compound & space group & case & theory & theoretical energy band gap [eV] \\
\hline
Al2PAs & R-3m & (11-20) surface, 12.7 Å film & DFT (PBE) & 0.00 \\